At the TPSS level, TaNbCN (space group #156) shows an average DOS within approximately ±0.4 eV of the Fermi level of 0.377 states/eV per atom.
According to rVV10, a freestanding sheet of orthorhombic PdS$_2$ (layer count 1) has a conduction band minimum below the vacuum level of 4.37 eV.
At the PBE+D3(BJ) level, a freestanding sheet of In$_4$Te$_2$SeS shows an ionization potential of 5.65 eV.
At the PBE level, N$_\text{O}$ in Cu$_2$CaO$_2$ (space group #141) (12.5% N substitution) shows a unit-cell parameter c of 9.606 Å, an average distance from the dopant site to its 2 nearest neighbors of 1.838 Å and a per-atom volume change ΔV/V$_0$ of -0.107 %.
At the PBE+rVV10L level, a sheet of 1T-TiSe2 (space group P-3m1) (3 layers) shows an average DOS within approximately ±0.2 eV of the Fermi level of 0.280 states/eV per atom.
In experiments on Sb2Se3 (Pnma), the electron affinity is 4.15 eV. At the HSE06 level, a freestanding sheet of Sb$_2$Se$_3$ (space group #62) (layer count 1) shows a conduction band minimum below the vacuum level of 4.19 eV.
According to PBE, the (10-11) surface of BaMg2Sb2 (space group P-3m1) (7.4 Å film) has an ionization potential of 4.47 eV.
According to r²SCAN, the (110) surface of HfSnS4 (space group Imma) (5.1 Å film) has an ionization potential of 6.25 eV.